Calculations on RbCs<sub>3</sub>I<sub>4</sub> (Im-3m, cubic) with HSE06@PBE yield a computed E<sub>g</sub> of 4.52 eV. Calculations on cubic FeLaO<sub>3</sub> (Pm-3m, cubic) with HISS (remark: doubtful) yield a computed E<sub>g</sub> of 2.22 eV. With HSEsol, we obtain for Pd<sub>2</sub>SnTe<sub>3</sub>Se<sub>3</sub> (P3m1, trigonal) a computed E<sub>g</sub> of 0.00 eV. Calculations on CrTe<sub>3</sub>Se<sub>8</sub> (P-3m1, trigonal) with TM yield a computed E<sub>g</sub> of 0.00 eV. Calculations on LaPbPSe (R3m, rhombohedral) with DD-RSH-CAM yield a computed E<sub>g</sub> of 1.17 eV. Calculations on Mg4ZnGa (P4/mmm) (+1.5% uniaxial strain along [100]) with r2SCAN yield a computed E<sub>g</sub> of 0.00 eV. With PBEsol, we obtain for PbBeNa<sub>2</sub>P<sub>2</sub> (P3m1, trigonal) ((0001) biaxial strain, ε = -2%) a computed E<sub>g</sub> of 0.00 eV. Calculations on Ti<sub>10</sub>ON (P-1, triclinic) (uniaxially strained by +2% along [001], zero transverse strain) with HSE06 yield a computed E<sub>g</sub> of 0.00 eV. With r2SCANh, we obtain for ZnPb<sub>5</sub>S<sub>3</sub>Te<sub>3</sub> (P3m1, trigonal) a computed E<sub>g</sub> of 1.15 eV. With HSE06, we obtain for Cu<sub>2</sub>Pt<sub>3</sub>Mo (P4/mmm, tetragonal) a computed E<sub>g</sub> of 0.00 eV. With MS-B86bl, we obtain for GeIrF<sub>6</sub> (R-3, rhombohedral) a computed E<sub>g</sub> of 0.00 eV. With evGW@r2SCAN, we obtain for SnTeS<sub>4</sub> (P2/m, monoclinic) a computed E<sub>g</sub> of 1.44 eV.